First-principles data

1. Na4LiReO6 [C2/m]: DFT-r2SCAN energy separation between the two highest valence bands 0.03 eV
2. Li2CdSiO4 [Pnma]: DFT-r2SCAN energy separation between the two highest valence bands 0.00 eV
3. RhLiK$_{2}$Br$_{6}$ [#164]: r2SCAN+rVV10 energy separation between the two highest valence bands 0.00 eV
4. C$_{13}$H$_{13}$NO$_{3}$ [#2]: r2SCAN+rVV10 energy separation between the two highest valence bands 0.21 eV
5. WAg$_{2}$O$_{4}$ [#58]: DFT-r2SCAN energy separation between the two highest valence bands 0.00 eV
6. InTlCs$_{2}$Br$_{6}$ [#225]: r2SCAN+rVV10 energy separation between the two highest valence bands 0.92 eV
7. Cu3ScS3 [R-3]: DFT-r2SCAN energy separation between the two highest valence bands 0.00 eV
8. Tl$_{2}$SbOF$_{5}$ [#107]: r2SCAN+rVV10 energy separation between the two highest valence bands 0.00 eV